DFT results

With MACE-MPA-0 (machine-learned potential), we obtain for Bi2SSeTe [P21/m] (remark: doubtful: it includes the strain energy of another functional's geometry) an energy relative to the R3m order with 100% unlike pairs of 3.913 meV/atom.